First-principles data

crystal & symmetry & functional & result \\
\hline
Zr6WIr5 & Immm, orthorhombic & r²SCAN & EFG tensor eigenvalue Vzz for W -1.25 ×10²¹ V/m²; EFG asymmetry parameter η at the W site 0.93 \\
Li2MnNpCl8 & P2/m & r2SCAN+U & EFG tensor eigenvalue Vzz for Li 0.099 ×10²¹ V/m²; EFG asymmetry parameter η at the Li site 0.50; absolute value of eQV_zz/h at the lithium nucleus 0.095 MHz; frequency of the uppermost Li NQR line 0.050 MHz; EFG tensor eigenvalue Vzz for Mn -4.99 ×10²¹ V/m²; EFG asymmetry parameter η at the Mn site 0.15 \\
Y3RhGa3Si2 & P-62m, hexagonal & r²SCAN & EFG tensor eigenvalue Vzz for Y 2.50 ×10²¹ V/m²; EFG asymmetry parameter η at the Y site 0.70; EFG tensor eigenvalue Vzz for Rh 4.80 ×10²¹ V/m²; EFG asymmetry parameter η at the Rh site 0.00; EFG tensor eigenvalue Vzz for Ga -9.13 ×10²¹ V/m²; EFG asymmetry parameter η at the Ga site 0.23 \\
SrNi2Rh & R3m, rhombohedral & r²SCAN & EFG tensor eigenvalue Vzz for Sr -9.85 ×10²¹ V/m²; EFG asymmetry parameter η at the Sr site 0.00; absolute value of eQV_zz/h at the strontium nucleus 72.7 MHz; frequency of the uppermost Sr NQR line 12.1 MHz; EFG tensor eigenvalue Vzz for Rh 4.71 ×10²¹ V/m²; EFG asymmetry parameter η at the Rh site 0.00 \\
GdMoB4 & Pbam, orthorhombic & r²SCAN & EFG tensor eigenvalue Vzz for Gd -7.70 ×10²¹ V/m²; EFG asymmetry parameter η at the Gd site 0.53; absolute value of eQV_zz/h at the gadolinium nucleus 237 MHz; frequency of the uppermost Gd NQR line 124 MHz; EFG tensor eigenvalue Vzz for Mo -2.62 ×10²¹ V/m²; EFG asymmetry parameter η at the Mo site 0.39 \\
ordered SrGa0.25Al0.75 & Pmm2, orthorhombic & r²SCAN & EFG tensor eigenvalue Vzz for Ga -4.19 ×10²¹ V/m²; EFG asymmetry parameter η at the Ga site 0.39; absolute value of eQV_zz/h at the gallium nucleus 17.3 MHz; frequency of the uppermost Ga NQR line 8.88 MHz \\
Li3AlAs2 & Ibam, orthorhombic & r²SCAN & EFG tensor eigenvalue Vzz for Al 0.37 ×10²¹ V/m²; EFG asymmetry parameter η at the Al site 0.45; absolute value of eQV_zz/h at the aluminum nucleus 1.31 MHz; frequency of the uppermost Al NQR line 0.377 MHz; EFG tensor eigenvalue Vzz for As -7.43 ×10²¹ V/m²; EFG asymmetry parameter η at the As site 0.14 \\
C12H11NO4 & P-1 & r2SCAN+rVV10 & EFG tensor eigenvalue Vzz for N -7.51 ×10²¹ V/m²; EFG asymmetry parameter η at the N site 0.11; absolute value of eQV_zz/h at the nitrogen nucleus 3.71 MHz; frequency of the uppermost N NQR line 2.89 MHz \\
NiCu4Au3 & I4/mmm, tetragonal & r²SCAN & EFG tensor eigenvalue Vzz for Cu -0.82 ×10²¹ V/m²; EFG asymmetry parameter η at the Cu site 0.57; absolute value of eQV_zz/h at the copper nucleus 4.38 MHz; frequency of the uppermost Cu NQR line 2.31 MHz \\
LaSc8 & I4/mmm & r²SCAN & EFG tensor eigenvalue Vzz for La -0.75 ×10²¹ V/m²; EFG asymmetry parameter η at the La site 0.33; absolute value of eQV_zz/h at the lanthanum nucleus 3.75 MHz; frequency of the uppermost La NQR line 0.794 MHz \\
CsTlIBr & R3m & r2SCAN+rVV10 & EFG tensor eigenvalue Vzz for Cs -5.26 ×10²¹ V/m²; EFG asymmetry parameter η at the Cs site 0.00; absolute value of eQV_zz/h at the cesium nucleus 0.436 MHz; frequency of the uppermost Cs NQR line 0.093 MHz; EFG tensor eigenvalue Vzz for Tl 0.56 ×10²¹ V/m²; EFG asymmetry parameter η at the Tl site 0.00 \\
Y3GaC & Imma, orthorhombic & r²SCAN & EFG tensor eigenvalue Vzz for Ga -0.29 ×10²¹ V/m²; EFG asymmetry parameter η at the Ga site 0.91; absolute value of eQV_zz/h at the gallium nucleus 1.18 MHz; frequency of the uppermost Ga NQR line 0.668 MHz; EFG tensor eigenvalue Vzz for C -0.15 ×10²¹ V/m²; EFG asymmetry parameter η at the C site 0.62 \\